Crystal	Symmetry	System	Theory	μ(Mn) [μ_B]
cubic Cu	#225	manganese impurity atom on the (111) facet, 12.4 Å terraces separated by type-A steps on unreconstructed (557), with one Mn atom adsorbed in a threefold hcp terrace hollow for every 7.6 Å of step	DFT-PBEsol	4.2